With HISS, we obtain for a Si vacancy near the SiO$_{2}$ interface with fully relaxed (001)-oriented Si$_{0.5}$Ge$_{0.5}$ (4.9 Å into the Si0.5Ge0.5 from interface 2, at a site bonded to 2 Ge + 2 Si) (remark: one site in one model; the defect moves or rebonds away from this site; its rebonding leaves an atom further out short of a bond; the same calculation in HSE06 missed its lab check) an E$_{t}$ − E$_{v}$ (0/-2), Si$_{0.5}$Ge$_{0.5}$ of 0.34 eV.